DFT results

* F₃KLi₂(100) slab (space group I4/mmm), film 9.4 angstroms in thickness: N12-SX calculated direct gap Eg,dir 7.685 eV